Simulation summary

formula  space group  theory  E_form [eV atom⁻¹]
SrCuSi (strontium copper silicide)  P63/mmc, no. 194  r²SCAN  -0.38
UBaO2Br6  P1, no. 1  r²SCAN  -1.95